## a-InGaZnO₄ model prepared by cooling at 3 K/ps, O atom (bonded to 1 Ga and 2 Zn; to 1 Ga and 3 Zn without the defect; 1.88 Å from the defect) at interstitial H (charge -1; as a hydroxyl; nearest metals Ga at 2.4 Å, In at 2.5 Å, Zn at 2.6 Å, In at 2.6 Å and Ga at 3.5 Å)
DFT (r2SCAN) results
remark: not checked against measurements; a learned potential made the glass; metals trap two of the electrons, and in HSE06 such forms are almost never as stable as charge +1; includes a lasting rearrangement of the glass; without the cell's charged background, about 0.2 eV higher per unit of positive charge; with the core hole its sign may differ
O 1s binding energy shift in the initial-state approximation, relative to the O mean in the pristine film: 0.01 eV
initial-state O 1s core-level binding energy shift relative to the same atom in the defect-free structure: -0.29 eV

## beta-Si₃N₄ (0001) surface, 6.0 NH₂/nm² + 6.0 NH/nm², reaction N-H* + ZrCl4 → N-ZrCl3* + HCl (first ligand exchange), 1.50 nm² cell
ωB97M-V//r2SCAN+rVV10 with a CCSD(T) cluster correction results
remark: r2SCAN+rVV10 missed its lab check on barriers; a higher saddle may lie on the way
E_TS − E(separated reactants): -0.64 eV
E_b,rev from an intermediate state: 0.69 eV

## Nb impurity at the bcc-Mo Σ19(116)[11̄0] STGB, one solute atom per 0.61 nm²
RPBE results
remark: only its sign in r2SCAN was checked against measurements
change in Griffith work of interfacial separation per solute atom (Rice-Wang, negative if embrittling), solute kept at the site where cleavage finds it: 0.37 eV

## bare Ru(0001) slab, pivalic acid adsorbed, 1.01 nm² cell
transition-state theory on rev-vdW-DF2//r2SCAN+rVV10 results
remark: this method missed its lab check on desorption
Arrhenius E_a for molecular desorption at 250 °C: 0.99 eV
log10 k_des (k_des in s⁻¹) for desorption of the intact molecule at 150 °C: 5.6
log10 k_des (k_des in s⁻¹) for desorption of the intact molecule at 250 °C: 7.9
log10 k_des (k_des in s⁻¹) for desorption of the intact molecule at 350 °C: 9.4
log10 k_des (k_des in s⁻¹) for desorption of the intact molecule at 450 °C: 10.5

## TiN(111) slab capped by a complete O plane in place of the next N plane, with one O–H bond per three capping O atoms, surface Ti atom (bonded to 2 O and 3 N, and to N of the adsorbate; 1.0 Å below the adsorbate-free surface's top heavy atom; one of 2 alike) beside adsorbed atomic N, coverage 1.08 per nm²
r2SCAN on r2SCAN+rVV10 geometries results
remark: an idealized termination; a bond of the surface opens
Q_Bader of Ti (ground state): 2.02 e
Bader charge on Ti in the core-hole state, including the charge of the hole: 1.65 e

## interfacial F in the Ir(111)/two-layer graphene coincidence supercell, one solute atom per 0.83 nm², matched at 13:16 surface cells, rotated by 13.9°, graphene strained by -0.5% and -0.5%
RPBE+D4 results
remark: not checked against measurements; an idealized interface, with no sites tried inside the graphene
min E_seg vs. substitutional solute in bulk Ir (E_seg < 0: segregation favored): -3.98 eV

## amorphous SiO2 with 4.1 OH per nm², reaction O-H* + Ru(tmm)(CO)3 → O-Ru(CO)3(tmm·H)* (Ru(tmm)(CO)3 = tricarbonyl(trimethylenemethane)ruthenium) at a full inhibitor layer of 1,2,4-triazole (bound by triazole + OH* → C2H2N3* + H2O; 3.4 per nm²), 1.45 nm² cell
HSE06-D3(BJ)//r2SCAN+rVV10 results
remark: not checked against measurements; one patch of a glass that a learned potential made; the slab has a lower form
ΔE, separated reactants → adsorbed products: 1.80 eV

## bixbyite O₃Y₂, Cd substituting for Y, on the 8a site with 6 O neighbours at a mean 2.28 Å
r2SCAN with HSE06 band edges results
remark: a charge may not be stable; the carriers may be the host's own; the host's gap may be too narrow; the carriers probably lie mostly on the host's atoms; this method missed its lab check
trap level E_t − E_v (-1/-3): 5.38 eV
trap depth E_c − E_t (-1/-3): 0.27 eV